Compound; Case; Method; Remark; Result
reaction Ru(cyclo[C(C(CH3)2)CHCHC(CH3)CHCH])* → Ru* + cyclo[C(C(CH3)2)CHCHC(CH3)CHCH]* on Ru(0001); -; optB88-vdW//rev-vdW-DF2; this method puts whole depositions too far uphill; reaction energy (each species adsorbed separately) -0.48 eV
Mo (110), bare; "reaction Mo(CO)6 → Mo(CO)5* + CO* at a full inhibitor layer of C6H6 (bound by C6H6 → C6H5* + ½ H2; 2.6 per nm²), supercell area of 1.54 nm²"; optB88-vdW//r2SCAN+rVV10; "not checked against measurements; the inhibitors move aside, over an unknown barrier"; reaction energy (from the separated reactants to the adsorbed products) -1.67 eV
dissociation of adsorbed CH2OH into adsorbed HCHO and H on Cu(111); -; rev-vdW-DF2; not checked against measurements; reaction energy (each species adsorbed separately) -0.02 eV
OH-terminated amorphous SiO2 (4.1 OH nm⁻²); reaction O-H* + SiHCl3 → O-SiHCl2* + HCl, supercell area of 1.45 nm²; ωB97M-V//r2SCAN+rVV10; "not checked against measurements; one patch of a glass that a learned potential made; the reference surface relaxed to a lower form; the slab has a lower form"; "reaction energy (from the separated reactants to the adsorbed products) -0.70 eV; reaction energy (from the separated reactants to the separated products) -0.34 eV; desorption energy of the gaseous product 0.37 eV"